Calculated properties

OH-terminated α-cristobalite SiO2(101) with 4.9 single Si-OH groups per nm², band of the antisymmetric C-H stretch of CH2 bonded to two C (one mode per cell) at the reacting site after the step O-H* + Ru(EtCp)(dmpd) → O-Ru(EtCp)* + Hdmpd (dmpd = 2,4-dimethylpentadienyl), 1.6 nm² cell by rev-vdW-DF2 (remark: not checked against measurements; the product may have lower forms) → per-cell infrared absorption intensity for light polarized normal to the surface 0.3 km/mol
Si(100)-(2×1):H,OH (one of each per dimer, OH at the same end of every dimer in a row), band of the symmetric Mo-O stretch of O bonded to Mo (one mode per cell) at the reacting site after the step O-H* + MoO2Cl2 → O-MoO2Cl* + HCl, 1.2 nm² cell by rev-vdW-DF2 (remark: not checked against measurements; the product may have lower forms) → per-cell infrared absorption intensity for light polarized normal to the surface 5.9 km/mol